When intermetallic Ti4Mo2Al3 in C2/m, monoclinic is calculated with DFT (r2SCAN), the interband ε2 (0.5 eV) is 60, the interband ε2 (0.75 eV) is 49, the interband ε2 (1 eV) is 39, the interband ε2 (1.25 eV) is 34, the interband ε2 (1.5 eV) is 30 and the interband ε2 (2 eV) is 26.
When intermetallic HoCd3 in Cmcm, orthorhombic is calculated with DFT (r2SCAN), the interband ε2 (3 eV) is 12 and the interband ε2 (5 eV) is 5.7.
When intermetallic TiPd12In3 in P4/mmm, tetragonal is calculated with DFT (r2SCAN), the interband ε2 (0.5 eV) is 70, the interband ε2 (0.75 eV) is 41, the interband ε2 (1 eV) is 29, the interband ε2 (1.25 eV) is 33, the interband ε2 (1.5 eV) is 43 and the interband ε2 (2 eV) is 30.
We ran DFT (r2SCAN) on the lanthanum aluminum silicide La2Al3Si2 in C2/m, monoclinic and found that its interband ε2 (0.5 eV) is 40, its interband ε2 (0.75 eV) is 44, its interband ε2 (1 eV) is 41, its interband ε2 (1.25 eV) is 35, its interband ε2 (1.5 eV) is 31 and its interband ε2 (2 eV) is 27.
We ran DFT (r2SCAN) on ordered CaZn2In0.5Ga1.5 in P-4m2, tetragonal and found that its interband ε2 (0.5 eV) is 38, its interband ε2 (0.75 eV) is 25, its interband ε2 (1 eV) is 15, its interband ε2 (1.25 eV) is 12, its interband ε2 (1.5 eV) is 14 and its interband ε2 (2 eV) is 20.
When eta-carbide Mo4Ni2C is calculated with DFT (r2SCAN), the interband ε2 (3 eV) is 26 and the interband ε2 (5 eV) is 11.
We ran DFT (r2SCAN) on Pt5Cu4Zn in P4/mmm and found that its interband ε2 (3 eV) is 13 and its interband ε2 (5 eV) is 5.2.
We ran DFT (r2SCAN) on NbPd9Zn2 in P4/mmm and found that its interband ε2 (3 eV) is 16 and its interband ε2 (5 eV) is 6.0.
We ran DFT (r2SCAN) on Y2PtSi in P21/m and found that its interband ε2 (0.5 eV) is 26, its interband ε2 (0.75 eV) is 24, its interband ε2 (1 eV) is 31, its interband ε2 (1.25 eV) is 34, its interband ε2 (1.5 eV) is 25 and its interband ε2 (2 eV) is 18.
When the lanthanum palladium silicide La3Pd4Si2 in C2/m, monoclinic is calculated with DFT (r2SCAN), the interband ε2 (3 eV) is 9.9 and the interband ε2 (5 eV) is 7.6.
We ran DFT (r2SCAN) on intermetallic Pd5PtIn2 in Pbam, orthorhombic and found that its interband ε2 (3 eV) is 11 and its interband ε2 (5 eV) is 5.4.
When ZrTiSi2 in P21/m is calculated with DFT (r2SCAN), the interband ε2 (0.5 eV) is 67, the interband ε2 (0.75 eV) is 47, the interband ε2 (1 eV) is 40, the interband ε2 (1.25 eV) is 30, the interband ε2 (1.5 eV) is 25 and the interband ε2 (2 eV) is 18.
When the tantalum antimonide Ta4Sb in I4/m, tetragonal is calculated with DFT (r2SCAN), the interband ε2 (3 eV) is 20 and the interband ε2 (5 eV) is 16.
When the barium calcium indium nitride BaCaInN in Cmcm, orthorhombic is calculated with r²SCAN+rVV10, the interband ε2 (3 eV) is 6.7 and the interband ε2 (5 eV) is 4.1.
When intermetallic ZrGa2 in Cmmm, orthorhombic is calculated with DFT (r2SCAN), the interband ε2 (0.5 eV) is 43, the interband ε2 (0.75 eV) is 35, the interband ε2 (1 eV) is 30, the interband ε2 (1.25 eV) is 27, the interband ε2 (1.5 eV) is 27 and the interband ε2 (2 eV) is 24.
We ran DFT (r2SCAN) on intermetallic Zn3Ga in Pm-3m, cubic and found that its interband ε2 (3 eV) is 7.8 and its interband ε2 (5 eV) is 1.5.
When Nb2SeS3 in R-3m is calculated with r²SCAN+rVV10, the interband ε2 (0.5 eV) is 12, the interband ε2 (0.75 eV) is 12, the interband ε2 (1 eV) is 13, the interband ε2 (1.25 eV) is 13, the interband ε2 (1.5 eV) is 9.1 and the interband ε2 (2 eV) is 4.9.
When intermetallic CaLaNiPd in Amm2, orthorhombic is calculated with DFT (r2SCAN), the interband ε2 (0.5 eV) is 47, the interband ε2 (0.75 eV) is 31, the interband ε2 (1 eV) is 28, the interband ε2 (1.25 eV) is 24, the interband ε2 (1.5 eV) is 20 and the interband ε2 (2 eV) is 17.
We ran DFT (r2SCAN) on intermetallic HfNbMoZn in P4mm, tetragonal and found that its interband ε2 (0.5 eV) is 53, its interband ε2 (0.75 eV) is 40, its interband ε2 (1 eV) is 34, its interband ε2 (1.25 eV) is 29, its interband ε2 (1.5 eV) is 29 and its interband ε2 (2 eV) is 24.
When Ti3MnRh2Ga3 in P-62m is calculated with DFT (r2SCAN), the interband ε2 (0.5 eV) is 28, the interband ε2 (0.75 eV) is 23, the interband ε2 (1 eV) is 18, the interband ε2 (1.25 eV) is 15, the interband ε2 (1.5 eV) is 19 and the interband ε2 (2 eV) is 29.
When intermetallic TiNi9In2 in P4/mmm, tetragonal is calculated with DFT (r2SCAN), the interband ε2 (3 eV) is 13 and the interband ε2 (5 eV) is 6.9.
When Pt2Ag2Au3 in C2/m is calculated with DFT (r2SCAN), the interband ε2 (3 eV) is 10 and the interband ε2 (5 eV) is 5.2.
We ran DFT (r2SCAN) on intermetallic Ag2Au8Sn in C2/m, monoclinic and found that its interband ε2 (0.5 eV) is 157, its interband ε2 (0.75 eV) is 73, its interband ε2 (1 eV) is 40, its interband ε2 (1.25 eV) is 24, its interband ε2 (1.5 eV) is 15 and its interband ε2 (2 eV) is 7.5.
When intermetallic Ba2Pd5Au12 in R-3m, rhombohedral is calculated with DFT (r2SCAN), the interband ε2 (0.5 eV) is 59, the interband ε2 (0.75 eV) is 26, the interband ε2 (1 eV) is 21, the interband ε2 (1.25 eV) is 21, the interband ε2 (1.5 eV) is 20 and the interband ε2 (2 eV) is 16.